Calculated properties

Crystal  Symmetry  System  Theory  Remark  Result
CNTi₂  I4₁/amd  substitutional In impurity at the Ti site, an ordered alloy  DFT-r2SCAN  not checked against measurements  In impurity formation energy, referenced to bulk In and bulk Ti 6.10 eV
non-crystalline In–Ga–Zn oxide with [In]:[Ga]:[Zn] = 2:1:2  -  In atom (bonded to 5 O; 3.38 Å from the defect) at an O vacancy holding one H (charge -1; as H on metal; the missing O was bonded to 2 In and 1 Ga; nearest metals Ga at 1.6 Å, In at 1.6 Å, In at 2.8 Å, Ga at 3.2 Å and Zn at 3.5 Å)  HSE06 on r2SCAN geometries  such values missed their lab check, which had only other elements; a learned potential made the glass; it may ionize in a larger cell; metals trap two of the electrons, and in HSE06 such forms are almost never as stable as charge +1  ¹¹⁵In nuclear quadrupole coupling constant (C_Q) -275 MHz
freestanding ZrO₂ membrane with (101) faces and 6 cation layers, derived from the tetragonal P42/nmc polymorph  -  indexed on a 3.6 × 3.6 × 5.2 Å cell, with 2 H2O taken up on each face, doped with 2 N for O and 1 O vacancy per 45 Å² cell, dopants in the second cation layer  r2SCAN+rVV10  not checked against measurements; includes a lasting rearrangement of the host  mean cation coordination number of N 4; mean nitrogen bond length ⟨d⟩ 2.150 angstrom; average Bader effective charge of N -1.70 e; d_min(N–V_O) 3.37 angstrom; shortest N–N distance 3.49 angstrom; shortest distance from O vacancy to N 3.39 Å
a-SiO₂ with 4.1 surface OH sites per nm²  -  band of the symmetric C-H stretch of CH3 bonded to N (2 modes per cell) at the reacting site before the step (O)2Hf(NEtMe)2* + H2O → (O)2Hf(NEtMe)(OH)* + HNEtMe (earlier: Hf(NEtMe)4 binds at O-H and loses NEtMe as HNEtMe, then the grafted group loses NEtMe as HNEtMe to another O-H), 1.5 nm² cell  DFT-PBEsol  not checked against measurements; one small patch, and a learned potential made the glass  infrared intensity per cell for polarization perpendicular to the surface 130 km/mol
the aqueous cleavage of the Sn-N bond of Sn(OH)3-NHSn(OH)3 (a cluster model of the oxidised surface of a nitride of Sn) by HF2⁻  -  3 further explicit waters, etchant at 1 mol/L, a path on which the metal first binds the new group  LC-ωPBE-D3(BJ)/SMD//B3LYP-D4  this method missed its lab check; the metal has fewer neighbors than in many solids, so may react far more easily than its film; the metal may hold too few waters; ωB97M-V's barriers on metals are below measured ones; forms with a further bridge, which can be much lower, were left out  Gibbs free energy barrier at 25 °C (largest rise from the reactants or any preceding minimum) 75.6 kJ mol⁻¹; log10(k_Eyring/s⁻¹) per bond at 25 °C with 1 mol/L etchant -0.5
GaN  -  Fe–H defect pair (Fe_{Ga}–Hᵢ), net spin 5 μB at charge +1 and 4 μB at charge 0, in a metastable form at charge 0  DFT-r2SCAN  the carrier changes its orbital on the way; such barriers missed their lab check, and real ones can be far lower  ΔEb for e⁻ capture (Marcus), initial charge state +1 0.06 eV; ΔEb for hole capture, q = 0 (classical, from potential energy curves along the configuration coordinate) 0.23 eV; Marcus activation energy for hole capture by the defect in charge state 0 0.07 eV
Al₃N₄Y  Cm  substitutional Br impurity at the N site, an ordered alloy, on the 2a site with 4 Al neighbours at a mean 2.02 Å, with the pure elements as reservoirs  rev-vdW-DF2 with HSE06 band edges  a lower state may be missing; not converged with the cell's size; not checked against measurements  defect formation energy at mid-gap 0.70 eV; equilibrium charge state for a mid-gap Fermi level 2 e
3R-MoS2  R3m  Be on Mo's site, in the growth that favours it most, with chemical potentials relative to the elements of -2.47 eV for Be and -2.97 eV for Mo  r2SCAN+rVV10 with HSE06 band edges  not checked against measurements  formation energy (charge +2, Fermi level at VBM) 4.82 eV; formation energy (charge +1, Fermi level at VBM) 4.33 eV; formation energy (charge 0, Fermi level at VBM) 4.32 eV
non-crystalline In–Ga–Zn oxide with [In]:[Ga]:[Zn] = 1:3:2  -  O atom (bonded to 2 Ga and 1 Zn; 3.56 Å from the defect) at an O vacancy holding one H (charge -1; as H on metal; the missing O was bonded to 2 Ga and 2 Zn; nearest metals Ga at 1.8 Å, Zn at 2.2 Å, Ga at 2.4 Å, Zn at 3.3 Å and Ga at 3.6 Å)  LAK on r2SCAN geometries  such values missed their lab check; a learned potential made the glass; metals trap two of the electrons, and in HSE06 such forms are almost never as stable as charge +1  electric quadrupole coupling constant C_Q of the O-17 nucleus -2.49 MHz
Be in place of Ga at the 180° domain wall on (21-30) in wurtzite GaN  -  an IDB* with a kink every 2½ cells, whose step moves those kinks, charge -1, one defect per 87 Å² of wall  r2SCAN on r2SCAN+rVV10 geometries  not checked against measurements; uncorrected for its images' field, which can attract the wall  defect–domain-wall binding energy (positive = attractive) 0.144 eV; absolute energy difference between the two domains 0.000 eV
reaction NiCp(NO)* → Ni(NO)* + (Cp)* on Ni-terminated δ-Ni2Si(100) (axes b < a < c) precovered with 4.8 I per nm²  -  1.05 nm² cell  optB88-vdW//rev-vdW-DF2  the same calculation in rev-vdW-DF2 missed its lab check on clean surfaces' barriers; the saddle has no imaginary mode on a rigid slab  forward activation barrier from the adsorbed reactant 0.83 eV; transition-state energy relative to the gas-phase reactant -0.67 eV
atomic iodine adsorbed on the Si-terminated (101̄2) surface of NbSi₂ with 11.7 preadsorbed oxygen atoms per nm²  -  1.53 nm² cell  rev-vdW-DF2  the surface itself rearranges; the layer rearranges into a higher form than its reference, and a lower one may exist; the layer has a lower arrangement that the search missed; may include a further rebuilding of the surface  smallest bond length between I of the adsorbate and Si of the surface 2.69 angstrom; smallest bond length between I of the adsorbate and Nb of the surface 3.03 angstrom
amorphous-phase GeO₂  -  one H2O molecule, at one cell's lowest site, centred 2.35 Å from the nearest atom of the undisturbed glass, closest contact H to O 1.74 Å, at rest  r2SCAN+rVV10  a learned potential made the glass  ω_harm of the guest (highest mode, fixed host) 3370 cm-1; 2nd highest harmonic frequency of the guest (host atoms fixed) 3320 cm-1; ω_harm of the guest (3rd highest mode, fixed host) 1630 cm-1; 4th highest harmonic eigenfrequency of the guest with the glass immobilised 970 cm-1; 5th highest harmonic eigenfrequency of the guest with the glass immobilised 840 cm-1; 6th highest harmonic eigenfrequency of the guest with the glass immobilised 530 cm-1
β-Si3N4(0001) with 6.0 NH2 and 6.0 NH per nm², then modified (NH2 replaced by F: 0.7 per nm²)  -  recoil ejection of SiF from the surface, kick along the outward normal to the group SiF as a whole, which has 3 Si-N bonds to the surface and whose Si lies 2.32 Å below the highest atom, 1.50 nm² cell at 0 K  r2SCAN+rVV10 on r2SCAN geometries  not checked against measurements  single-point removal energy of neutral SiF with no geometry optimization 13.41 eV
GaInO₄Zn  P2/m  W–Zn defect pair (W_{In}–Zn_{Ga}), Ga and Zn ordered in rows, charge +1, spin 1/2, on the In site with 6 O at a mean 2.19 Å, about C1 symmetry, nucleus: In with 6 O at 2.14 to 2.31 Å, 3.34 Å from the atom with the most spin, mean of 2 alike  r2SCAN on HSE06 geometries  the isotropic part lacks core polarization  isotropic hyperfine coupling constant a_iso for ¹¹⁵In 441 MHz; ¹¹⁵In anisotropic HF coupling A_aniso (A∥ = A_iso + 2A_aniso) 4.80 MHz
zinc-blende SiGe  F-43m  Hg on Si's site, an ordered alloy, charge -1, spin 1/2, about Cs symmetry, nucleus: Ge with 4 Si at 2.40 to 2.41 Å, 3.82 Å from the atom with the most spin, mean of 2 alike  r2SCAN on HSE06 geometries  sensitive to the k-mesh; the isotropic part lacks core polarization  isotropic component of the germanium-73 hyperfine tensor -9.19 MHz; b(⁷³Ge) (hyperfine tensor with A∥ = a + 2b) -2.09 MHz
cubic diamond (C)  -  Al–B defect pair (Al_{C}–B_{C}), charge +1, spin 1/2, about Cs symmetry, nucleus: C with 4 C at 1.53 to 1.55 Å, 2.37 Å from the atom with the most spin  DD-PBE0 on HSE06 geometries  probably depends on the cell's size  carbon-13 contact hyperfine coupling 9.38 MHz; axial component b of the carbon-13 hyperfine tensor (A∥ = a + 2b) 4.44 MHz; atomic spin population (Voronoi partitioning) 0.030 electrons
the first intermediate in the aqueous cleavage of the Si-Si bond of SiH2(SiH3)-SiH3 (a cluster model of silicon) by HF2⁻  -  no further explicit waters, etchant at 1 mol/L, associative path; at this point: adduct  ωB97M-V/SMD//B3LYP-D4  -  bond order (Wiberg) of the Si–Si linkage to the departing fragment 0.96; IAO partial charge of the central Si 0.56 e; partial charge on the leaving silicon from intrinsic atomic orbital analysis 0.35 e; Wiberg bond index of the newly formed Si–F bond 0.38
non-crystalline In–Ga–Zn oxide with [In]:[Ga]:[Zn] = 3:2:1  -  In atom (bonded to 6 O; 3.94 Å from the defect) at an O vacancy (charge +2; the missing O was bonded to 1 In and 2 Ga; nearest metals In at 2.2 Å, Ga at 2.4 Å, Ga at 3.2 Å, In at 3.7 Å and Ga at 3.8 Å)  DFT-r2SCAN  not checked against measurements; a learned potential made the glass; without the cell's charged background, about 0.2 eV higher per unit of positive charge; with the core hole its sign may differ  initial-state In 1s core-level shift (CLS) from the mean In binding energy in the defect-free film 0.05 eV; defect-induced initial-state shift in the In 1s binding energy of the same atom 0.14 eV
Sr-doped, O-deficient anatase TiO₂ (1 Sr_Ti + 1 V_O in 12 f.u.)  -  lowest arrangement found, stress-free  DFT-PBEsol  the same calculation in r2SCAN+rVV10 missed its lab check; the rutile cell is probably only metastable; the rutile cell is partly reconstructed; the rutile cell can't hold a distortion that may lower it; the anatase cell is partly reconstructed; these methods wrongly put other TiO2 phases below rutile  ΔE vs. rutile -52.6 meV per formula unit
bare (110) surface of rutile TiO₂  -  surface Ti atom (bonded to 5 O, and to O of the adsorbate; 1.2 Å below the adsorbate-free surface's top heavy atom; one of 2 alike) beside reacted acetylacetone (enol) (split into C5H7O2 (on Ti) and H (on O)), coverage 0.87 per nm²  HSE06 ΔSCF on r2SCAN+rVV10 geometries  its calibration, in a metal, may not carry over; other products may be lower; less sure, as electrons probably drifted into a level that the hole pulls down; less sure for a transition metal in a compound  Ti 2p3/2 binding energy (referenced to the vacuum level of the adsorbate-free surface, calibrated to one measured line) 464.32 eV
single W adatom on the Cu(111) surface alloy with 25 at.% Bi in the outermost layer  -  -  DFT-PBEsol  not checked against measurements; the adatom is metastable, as it's lower once it enters or rearranges the surface; functionals disagree on its spin; the added element's arrangement is assumed  lowest hopping diffusion barrier 0.743 eV; adatom–substrate atom exchange barrier 0.823 eV
reaction Ru(C6H6)(chd)* → Ru(C6H6)* + chd* on Ru(10-15) precovered with 5.9 O per nm²  -  1.69 nm² cell, chd: 1,3-cyclohexadiene  RPBE//rev-vdW-DF2  the barrier may be far too high, as the path may not begin at the reactant's lowest pose; the layer rearranges into a higher form than its reference, and a lower one may exist; the search may have missed a lower arrangement of the layer; no saddle was found on the path  apparent barrier along the proposed path, referenced to the gas-phase reactant 0.15 eV; gas-referenced peak energy of the proposed pathway relative to that on the bare surface 0.79 eV
θ-TaN(0001) with a full layer of NH in the next N sites and adsorbed NF₃  -  coverage 1.12 per nm², reacted: split into NF (on Ta) and 2 × F (on Ta), 2 F-N bonds opened  rev-vdW-DF2  not checked against measurements; an idealized termination; other products may be lower  reaction energy for chemisorption from the gas, with reaction at the surface (negative = exothermic) -4.28 eV